First-principles data

r2SCAN gives N on O's site next to P on Si's site in alpha-quartz SiO2 (P3221) (in its lowest form at each charge) (remark: the supercell may bias an open shell's anisotropy; not checked against measurements) a rate of change of the formation energy with equibiaxial tensile strain in (001), charge +1, Fermi level at the top of the valence band of 37 meV/%, a lowest slope of formation energy vs. tensile strain among defect orientations, uniaxial stress along [100], charge +1, Fermi level at the valence band maximum of 2 meV/% and a maximum strain derivative of the defect formation energy over orientations, uniaxial tension along [100], charge state +1, Fermi level at the VBM of 33 meV/%.
HSE06 predicts that W_Hf in o-HfO2 (Pca21) (most stable geometry for each charge state) (remark: the supercell may bias an open shell's anisotropy; not checked against measurements) has a biaxial strain coefficient of the formation energy, (001) plane, tensile strain positive, charge state q = 0 of 51 meV/% and a dE_f/dε (uniaxial stress ∥ [100], tensile ε > 0, q = 0) of 22 meV/%.
DD-r2SCAN gives Ir_Si in beta-Si3N4 (P63/m) (most stable geometry for each charge state) (remark: the supercell may bias an open shell's anisotropy; not checked against measurements) a biaxial strain coefficient of the formation energy, (001) plane, tensile strain positive, charge state q = 0 of -160 meV/%, a lowest slope of formation energy vs. tensile strain among defect orientations, uniaxial stress along [100], charge 0 of -187 meV/% and a highest slope of formation energy vs. tensile strain among defect orientations, uniaxial stress along [100], charge 0 of 41 meV/%.
HSE06 gives Ir_Al in alpha-Al2O3 (most stable geometry for each charge state) (remark: the supercell may bias an open shell's anisotropy; not checked against measurements) a rate of change of the formation energy with equibiaxial tensile strain in (001), charge +2, Fermi level at the top of the valence band of -32 meV/%, a lowest slope of formation energy vs. tensile strain among defect orientations, uniaxial stress along [100], charge +2, Fermi level at the valence band maximum of -26 meV/% and a maximum strain derivative of the defect formation energy over orientations, uniaxial tension along [100], charge state +2, Fermi level at the VBM of 12 meV/%.